Simulation summary

DFT (r2SCAN) run on TaMoCo₄ (F4̄3m), substitutional Au on the Co site (AuCo), 1/16 substitution (remark: doubtful: it includes the strain energy of another functional's geometry) finished: substitutional energy = 0.99 eV
PBEsol+D3 run on In₆P₅Sb (Pm), substitutional Hg on the In site (HgIn) (site 6 of 6), 1/12 substitution (remark: doubtful: it includes the strain energy of another functional's geometry) finished: substitutional energy = 0.44 eV
MACE-MPA-0 (machine-learned potential) run on Al₆P₅N (P31m), substitutional S on the P site (SP) (site 1 of 2), 1/15 substitution finished: substitutional energy = -0.88 eV
DFT (PBEsol) run on BP (I4̄m2), substitutional Ge on the B site (GeB), biaxial ε_∥ = +1.5% on (001), doping level 1/16 (remark: doubtful: it includes the strain energy of another functional's geometry) finished: substitutional energy = 2.52 eV
DFT-LDA run on ordered Si₀.₅Ge₀.₅ (Pm), substitutional P on the Si site (PSi) (site 4 of 4), 1/16 substitution finished: substitutional energy = 0.32 eV
optB88-vdW run on Td-WTe₂, substitutional As on the Te site (AsTe) (site 3 of 4), 1/16 substitution (remark: doubtful: it includes the strain energy of another functional's geometry) finished: substitutional energy = 0.43 eV
RPBE run on WSeS (C2/m), P substituting for S (site 1 of 2), 1 in 8 (remark: doubtful: it includes the strain energy of another functional's geometry) finished: substitutional energy = 1.65 eV
PET-OMat-S (machine-learned potential) run on Cs₂LiInCl₄ (P4mm), substitutional Se on the Cl site (SeCl) (next to 1 Li), 1/16 substitution finished: substitutional energy = 3.27 eV
DFT (PBE) run on Hf₂ZrS₆ (P3̄m1), substitutional As on the S site (AsS) (site 1 of 3), 1/24 substitution (remark: doubtful: it includes the strain energy of another functional's geometry) finished: substitutional energy = 2.61 eV
PBE+D3(BJ) run on WMoSe4 (P-3m1), Sb substituting for W, 1 in 6 finished: substitutional energy = 4.22 eV
optB86b-vdW run on monoclinic HfO2 (P21/c), P substituting for O (3-fold site), 1 in 16 (remark: doubtful: it includes the strain energy of another functional's geometry) finished: substitutional energy = 8.31 eV
WC run on TaCd₃ (P4/mmm), substitutional Ti on the Ta site (TiTa), biaxial ε_∥ = +0.5% on (001), doping level 1/8 (remark: doubtful: it includes the strain energy of another functional's geometry) finished: substitutional energy = -1.06 eV
DFT (PBEsol) run on α-ThSi2-type LaSi₂, substitutional In on the Si site (InSi), 1/20 substitution finished: substitutional energy = 0.68 eV
DFT (PBEsol) run on HfSn₂SiO₈ (Cmm2), substitutional Ga on the Sn site (GaSn) (site 1 of 2), 1/8 substitution finished: substitutional energy = 1.18 eV
DFT (r2SCAN) run on TiNiSi2 (Pmmm), Zn substituting for Ni, 1 in 8 finished: substitutional energy = 0.68 eV
DFT (PBEsol) run on GeSi9C2 (Cm), In substituting for Si (site 4 of 9), 1 in 18 (remark: doubtful: it relaxed to a cell whose proportions differ from the given one's by over 8%) finished: substitutional energy = 1.42 eV